| formula | symmetry | theory | remark | formation energy from the elements [eV atom⁻¹] |
|---|---|---|---|---|
| MgZr$_{2}$Ti | P4/mmm | HSE | - | 0.00 |
| Ti4ZnInC2 | P-6m2 | MACE-MPA-0 (machine-learned potential) | - | -0.65 |
| VRhGa | I4mm | HSE | - | -0.56 |
| NbOI3 | C2/m | GGA-PBEsol | doubtful: it includes the strain energy of another functional's geometry | -1.29 |
| ZnHgTi$_{2}$O$_{6}$ | R3 | DFT-LDA | - | -2.47 |
| CaNbNO$_{2}$ | P4mm | GGA-PBEsol | - | -2.35 |
| Ag$_{4}$CdN$_{2}$ | R-3m | rMS-RPBEl | doubtful: it includes the strain energy of another functional's geometry | 1.04 |
| MgY2HfO6 | R3 | r²SCAN | - | -3.64 |
| CdSc2O4 | P-42m | MS2 | doubtful: it includes the strain energy of another functional's geometry | -2.58 |
| HfZr$_{3}$Ir$_{4}$As$_{4}$ | P-43m | PET-OMAD-S (machine-learned potential) | - | -0.87 |
| BaAgI$_{3}$ | C2/m | r2SCAN+D4 | - | -1.55 |
| WMoCSi | Pmm2 | LDA+SOC | doubtful: it includes the strain energy of another functional's geometry | 0.01 |
| TiPd$_{2}$Zn | I4/mmm | r²SCAN | - | -0.64 |
| Au$_{5}$AgGa | P4/mmm | TM | doubtful: it includes the strain energy of another functional's geometry | -0.04 |
| Sr$_{4}$GeS$_{5}$ | I4/mmm | PET-OMAD-S (machine-learned potential) | - | -1.78 |
| Sr4Pd3PtAs4 | C2 | GGA-PBEsol | - | -0.99 |